Simulation summary

* ordered CdS₀.₅Se₀.₅ in P3m1, -0.75% uniaxial strain along [0001]: PET-OMAD-S (machine-learned potential) (remark: without LO-TO splitting) highest zone-center phonon frequency 263 cm-1
* L10 FeNi in P4/mmm, +2% biaxial strain in the (001) plane: GGA-PBEsol (remark: doubtful) energy relative to the unstrained cell 6.851 meV/atom